Computed values

Within HSE06 hybrid DFT, Ti on Mg's site next to a vacancy of Mg in MgO (Fm-3m) (charge +1, spin 1/2, about Cs symmetry, nucleus: O with 6 Mg at 2.08 to 2.14 Å, 2.93 Å from the atom with the most spin) (remark: HSE06, which gave the structure, may spread the hole too far) is found to have a p-orbital spin population in the atom's PAW sphere of 0.031 electrons.

C on N's site next to interstitial H in BN (F-43m) (charge -1, spin 1/2, about Cs symmetry, nucleus: N with 4 B at 1.55 to 1.56 Å, 3.61 Å from the atom with the most spin, mean of 2 alike) was studied in HSE06 hybrid DFT (remark: this charge is never the stable one), where its p-orbital spin population in the atom's PAW sphere equals 0.006 electrons.

Within HSE06 hybrid DFT, the Zr–N complex (Zr_Hf–N_O) in monoclinic hafnium oxide (charge 0, spin 1/2, on the O site with 3 Hf at a mean 2.08 Å, about C1 symmetry, nucleus: O with 3 Hf at 2.04 to 2.14 Å, 2.8 Å from the atom with the most spin) (remark: this charge is never the stable one) is found to have a p-orbital spin population in the atom's PAW sphere of 0.025 electrons.

Cd incorporated on the Si sublattice (Cd_Si) in β-silicon nitride (charge -1, spin 1/2, about Cs symmetry, nucleus: N with 3 Si at 1.74 to 1.77 Å, 2.87 Å from the atom with the most spin, mean of 2 alike) was studied in HSE06 hybrid DFT, where its p-orbital spin population in the atom's PAW sphere equals 0.047 electrons.

Within HSE06 hybrid DFT, Zr incorporated on the Y sublattice (Zr_Y) in C-type yttrium oxide (charge 0, spin 1/2, on the Y site with 6 O at a mean 2.28 Å, about C3 symmetry, nucleus: O with 1 Zr at 2.17 Å and 3 Y at 2.26 to 2.32 Å, 2.17 Å from the atom with the most spin, mean of 3 alike) is found to have a p-orbital spin population in the atom's PAW sphere of 0.010 electrons.

Ag on Al's site in α-Al2O3 (R-3c) (charge 0, spin 1, about C3 symmetry, nucleus: O with 4 Al at 1.84 to 2.00 Å, 4.2 Å from the atom with the most spin, mean of 3 alike) was studied in HSE06 hybrid DFT, where its p-orbital spin population in the atom's PAW sphere equals 0.010 electrons.

Li incorporated on the Ga sublattice (Li_Ga) in beta-gallium oxide (charge +1, spin 3/2, on the Ga site with 4 O at a mean 1.84 Å, about Cs symmetry, nucleus: O with 3 Ga at 1.85 to 2.01 Å, 4.91 Å from the atom with the most spin, mean of 2 alike) was studied in HSE06 hybrid DFT (remark: the ground state is unsure), where its p-orbital spin population in the atom's PAW sphere equals 0.128 electrons.

Nb on Sn's site next to Zn on Sn's site in rutile SnO2 (P42/mnm) (charge +1, spin 1, about C1 symmetry, nucleus: O with 2 Sn at 2.20 to 2.21 Å and 1 Zn at 2.22 Å, 2.88 Å from the atom with the most spin) was studied in HSE06 hybrid DFT, where its p-orbital spin population in the atom's PAW sphere equals 0.736 electrons.

Within HSE06 hybrid DFT, Pd incorporated on the Zr sublattice (Pd_Zr) in monoclinic zirconia (P2₁/c, #14) (charge -1, spin 1/2, about C1 symmetry, nucleus: O with 1 Pd at 1.97 Å and 2 Zr at 2.03 to 2.13 Å, 1.97 Å from the atom with the most spin) is found to have a p-orbital spin population in the atom's PAW sphere of 0.013 electrons.

Within HSE06 hybrid DFT, the vacancy–Li complex (V_N–Li_Al) in aluminum nitride (charge +2, spin 1/2, about Cs symmetry, nucleus: N with 4 Al at 1.89 to 1.90 Å, 2.9 Å from the atom with the most spin, mean of 2 alike) is found to have a p-orbital spin population in the atom's PAW sphere of 0.036 electrons.

Within HSE06 hybrid DFT, Al on Zr's site next to Al on Zr's site in HfZrO4 (Pc) (polar orthorhombic phase, Hf and Zr in alternate (001) planes, charge -1, spin 1/2, about C1 symmetry, nucleus: O with 1 Al at 2.04 Å, 1 Zr at 2.04 Å, 1 Hf at 2.14 Å and 1 O at 2.24 Å, 2.24 Å from the atom with the most spin) (remark: this charge is never the stable one) is found to have a p-orbital spin population in the atom's PAW sphere of 0.183 electrons.

Within HSE06 hybrid DFT, the Cu–Hf complex (Cuᵢ–Hf_Si) in quartz (silica) (P3₂21, #154) (charge +2, spin 1/2, about C1 symmetry, nucleus: O with 1 Si at 1.67 Å, 1 Cu at 1.89 Å and 1 Hf at 2.02 Å, 1.89 Å from the atom with the most spin) is found to have a p-orbital spin population in the atom's PAW sphere of 0.053 electrons.

The H–Sr complex (Hᵢ–Sr_La) in hexagonal lanthanum oxide (charge -1, spin 1/2, about Cs symmetry, nucleus: O with 3 La at 2.32 to 2.34 Å, 1 H at 2.47 Å and 1 Sr at 2.58 Å, 2.47 Å from the atom with the most spin) was studied in HSE06 hybrid DFT (remark: this charge is never the stable one), where its p-orbital spin population in the atom's PAW sphere equals 0.052 electrons.

Within HSE06 hybrid DFT, Cd on Ga's site next to a vacancy of N in wurtzite GaN (P63mc) (charge +1, spin 1/2, about Cs symmetry, nucleus: N with 4 Ga at 1.90 to 1.97 Å, 3.65 Å from the atom with the most spin, mean of 2 alike) (remark: this charge is never the stable one) is found to have a p-orbital spin population in the atom's PAW sphere of 0.021 electrons.

The N–B complex (N_O–B_Si) in disilicon dinitride oxide (Cmc2₁, #36) (charge 0, spin 1, about C1 symmetry, nucleus: N with 3 Si at 1.71 to 1.73 Å, 2.79 Å from the atom with the most spin) was studied in HSE06 hybrid DFT, where its p-orbital spin population in the atom's PAW sphere equals 0.028 electrons.

Within HSE06 hybrid DFT, the Y–La complex (Y_Zr–La_Zr) in zirconium silicate (I4₁/amd, #141) (charge 0, spin 1, about C1 symmetry, nucleus: O with 1 Si at 1.62 Å, 1 Zr at 2.17 Å and 1 Y at 2.62 Å, 6.99 Å from the atom with the most spin) (remark: the defect's images may have set the spin's place) is found to have a p-orbital spin population in the atom's PAW sphere of 0.415 electrons.